With DFT (PBEsol), we obtain for B3N2P (I-4m2) (at 12 gigapascals) (remark: without LO-TO splitting) a highest zone-center phonon of 1075 cm⁻¹.
With DFT (r2SCAN), we obtain for Ca3FeCu2O6 (C2/m) a volume of 11.8 Å³ per atom.
Calculations on Al4BP5 (I-4m2) with DFT (PBEsol) yield a bulk modulus of 96 GPa.
Calculations on RbNa2As (Fm-3m) with DFT (PBEsol) yield an electron effective mass of 0.06 electron masses.